First-principles data

Formula; Symmetry; Case; Theory; Remark; Result
Cu; Fm-3m, no. 225; (111) cleavage with Ru replacing Cu atoms at the fracture plane, 1 Ru per 2 primitive in-plane unit cells (planar density 9.04 × 10¹⁴ cm⁻²), electrically neutral cell, fracture plane between layers initially 2.06 Å apart; PBEsol on rescaled r2SCAN geometries; not checked against measurements; relaxed work of separation (both faces together) 3.67 J/m²
Sc; P6_3/mmc, no. 194; cleavage along the (0001) plane, cut across the 2.59 Å interlayer gap; PBEsol on rescaled r2SCAN geometries; not checked against measurements; "relaxed work of separation (both faces together, in the 1×1 cell) 2.80 J/m²; rigid work of separation (both faces together, unrelaxed) 2.82 J/m²; peak traction (in rigid separation, estimated at r2SCAN's peak opening) 10.9 GPa"
Ir; Fm-3m; cleavage through a sheet of Zn on Ir sites in the (111) plane, 3.91 Zn per nm² or 1 per 4 primitive cells of the plane, neutral cell, cut between atomic planes 2.22 Å apart; RPBE on rescaled r2SCAN geometries; not checked against measurements; relaxed work of separation (both faces together) 3.95 J/m²